* Cs2BaI2Cl2 (I4/mmm): r2SCAN+rVV10 hole effective mass mh* in the (001) plane 4.0 m_0, m*h,∥c 8.5 m_0